Computed values

| Crystal | Symmetry | Case | Theory | Result | measured |
|---|---|---|---|---|---|
| YGeI | P-3m1 | - | r2SCAN+rVV10 | ρ 5.43 g/cm^3; formation energy with respect to competing phases 85 meV/atom; E_coh 4.41 eV atom⁻¹; density of states at the Fermi level 0.33 per eV per atom | - |
| Cr2VO6 | Pna21 | - | r2SCAN+U+rVV10 | ρ 4.81 g/cm^3; formation energy with respect to competing phases 15 meV/atom | - |
| S4I | C2/c, no. 15 | - | r2SCAN+D4 | ρ 2.72 g/cm^3; formation energy with respect to competing phases 18 meV/atom | - |
| cubic NiSe2 | - | without spin polarization | r2SCAN | ρ 6.95 g/cm^3; E_coh 3.49 eV atom⁻¹; density of states at the Fermi level 0.659 per eV per atom | NiSe2 (cubic, Pa-3): density 6.795 g/cm³ (293 K, X-ray cell volume) |
| Hf2TiV3 | P63/mmc, no. 194 | - | PBE | ρ 9.14 g/cm^3; formation energy with respect to competing phases 73 meV/atom; E_coh 5.64 eV atom⁻¹; density of states at the Fermi level 2.04 per eV per atom | - |
| Zr2MnIrSi2 | Pmn21 | - | r2SCAN | ρ 8.36 g/cm^3; formation energy with respect to competing phases 13 meV/atom; E_coh 6.16 eV atom⁻¹; density of states at the Fermi level 0.51 per eV per atom | - |
| NiB2O4 | C2, no. 5 | - | r2SCAN+U | ρ 4.18 g/cm^3; formation energy with respect to competing phases 47 meV/atom | - |
| Na3Sm2Ru3O12 | P-1, no. 2 | - | HSE06 | ρ 6.11 g/cm^3; formation energy with respect to competing phases 105 meV/atom | - |
| LiLuS2 | R-3m, no. 166 | - | r2SCAN | ρ 5.26 g/cm^3; formation energy with respect to competing phases -73 meV/atom; E_coh 5.05 eV atom⁻¹ | - |
| K3CuO2 | P42/mnm, no. 136 | without spin polarization | r2SCAN | ρ 2.81 g/cm^3; E_coh 3.21 eV atom⁻¹ | - |
| Lu4MnS7 | Cm | - | r2SCAN | ρ 6.50 g/cm^3; formation energy with respect to competing phases 48 meV/atom; E_coh 5.51 eV atom⁻¹ | - |
| murdochite-type Ni6MnO8 | - | - | r2SCAN+U | ρ 6.14 g/cm^3 | - |